Formula, System, Theory, Remark, "E_B(N 1s) (adsorbate-free surface E_vac = 0, calibrated to one experimental line) [eV]", ΔBE(N 1s) vs. the substrate peak [eV]
pristine β-Si3N4(10-10), "surface N atom (bonded to H and 2 Si; 0.1 Å below the adsorbate-free surface's top heavy atom) beside reacted HBr (split into Br (on Si) and H (on N)), coverage 0.76 per nm²", PBEsol ΔSCF on r2SCAN+rVV10 geometries, "its lab check passed, but had no case like this; other products may be lower", 403.48, -0.18